| crystal | space group | theory | static dielectric constant ε_0 | experimental value |
|---|---|---|---|---|
| GaGeO3 | #162 | r2SCANh | 8 | - |
| Y2HgO4 | #227 | r2SCANh | 21 | - |
| chalcopyrite copper aluminum ditelluride | - | r²SCAN | 10 | - |
| Al5Sb3Te3 | #8 | r²SCAN | 11 | - |
| kesterite Ag2ZnGeS4 | I-4 | r2SCANh | 9 | - |
| Mg2Ge3O8 | #12 | r²SCAN | 9 | - |
| zircon (ZrSiO4) | - | r²SCAN | 12 | static permittivity 12 (zircon, 293 K) |
| Bi4O7 | P-1 | r2SCANh | 34 | - |